Computed values

- 3H-decorated Si vacancy near the Si4O5N2/Si(001) interface, 3.4 Å from interface 1 on the Si side: TASK (remark: one site in one model; shallow levels aren't counted) equilibrium trap charge state with EF at Ev of Si 0.00 e, defect charge state with the Fermi level at the Si conduction band edge -1 e
- interstitial Si near the interface of HfO2/SiO2 on Si(001), 2.6 Å into the amorphous SiO2 from interface 1, the upper (001) face of Si against SiO2, bonded to 2 O at charge +2, bonded to 1 O + 2 Si at charge -2: HISS (remark: one site in one model; shallow levels aren't counted; includes a wider rearrangement of the stack; the defect moves or rebonds away from this site) equilibrium trap charge state with EF at Ev of Si 0.00 e, defect charge state with the Fermi level at the Si conduction band edge -1 e
- interstitial H near the interfaces of the ZrO2/SiO2/Si(001) structure, d = 0.4 Å into a-ZrO2 from the first SiO2/ZrO2 interface (interface 2), 1×O in the +1 state, 2×Zr in the -1 state: DFT-HSE06 (remark: one site in one model; shallow levels aren't counted; includes a wider rearrangement of the stack; its depth differs with its charge) equilibrium trap charge state with EF at Ev of Si 1 e, defect charge state with the Fermi level at the Si conduction band edge -1 e
- O-decorated N vacancy close to the interface of Si3N4 on Si(001), 2.1 Å into the a-Si3N4 from interface 1: DFT-r2SCAN (remark: one site in one model; shallow levels aren't counted; includes a wider rearrangement of the stack; the defect moves or rebonds away from this site) equilibrium trap charge state with EF at Ev of Si 1 e, defect charge state with the Fermi level at the Si conduction band edge -1 e
- near-interface Si vacancy in SiO2/Si(111), 8.0 Å into the Si from interface 1, at a site bonded to 4 Si: HISS (remark: one site in one model; shallow levels aren't counted; a nearby site is lower; a lower state of another sort isn't counted) equilibrium trap charge state with EF at Ev of Si 1 e, defect charge state with the Fermi level at the Si conduction band edge -2 e